acetylacetone (enol) adsorbed on α-cristobalite SiO2(101) with 4.9 single silanols per nm², coverage 0.61 × 10¹⁴ cm⁻², molecular state by RPA+rSE@PBEsol//r²SCAN+rVV10 (remark: the same calculation in CCSD(T)-corrected RPA+rSE missed its lab check) -> energy of adsorption, negative when adsorption is favorable -0.96 eV
CO* on Co/Si-terminated CoSi(100) by RPBE//rev-vdW-DF2 (remark: the same calculation in rev-vdW-DF2 missed its lab check) -> E_ad (negative = bound) -1.72 eV, energy of formation from CH4(g), H2O(g) and H2(g) 1.00 eV
CF3COOH adsorbed on an amorphous Si3N4 surface carrying 4.3 NH2 and 4.3 NH groups per nm², coverage 0.86 × 10¹⁴ cm⁻², molecular state by HSE06-D3//r²SCAN+rVV10 (remark: not checked against measurements; one small patch, and a learned potential made the glass; the surface is metastable, as it has a lower form; at best metastable, as a reacted form is lower in r2SCAN+rVV10) -> energy of adsorption, negative when adsorption is favorable -1.00 eV
SiMe2(NMe2)2 adsorbed on bare amorphous InGaZnO4, coverage 0.86 × 10¹⁴ cm⁻², molecular state by RPBE-D3//r²SCAN+rVV10 (remark: not checked against measurements; one small patch, and a learned potential made the glass) -> energy of adsorption, negative when adsorption is favorable -1.83 eV
trimethylaluminium adsorbed on the Si(111) surface with each topmost Si bonded to a single H, coverage 0.87 × 10¹⁴ cm⁻², molecular state by CCSD(T)-corrected RPA+rSE//r²SCAN+rVV10 (remark: not checked against measurements; counts from the monomer, though the vapour can be largely dimers) -> energy of adsorption, negative when adsorption is favorable -0.38 eV
OH adsorbed on bare θ-TaN(0001), ending in Ta, coverage 1.12 per nm², intact by r²SCAN+rVV10 in VASP (remark: this method missed its lab check; the surface is metastable, as it has a lower form; at best metastable, as a reacted form is lower in r2SCAN+rVV10) -> energy of adsorption, negative when adsorption is favorable -5.70 eV
PH3 adsorbed on Cu(111) by rev-vdW-DF2 (remark: this method missed its lab check) -> E_ad (negative = bound) -0.79 eV
fluorinated α-Al2O3(0001) (5.1 nm⁻² terminal F, 5.1 nm⁻² bridging F) with adsorbed HCl, coverage 0.73 × 10¹⁴ cm⁻², molecular state by RPBE-D3//r²SCAN+rVV10 (remark: not checked against measurements) -> energy of adsorption, negative when adsorption is favorable -0.21 eV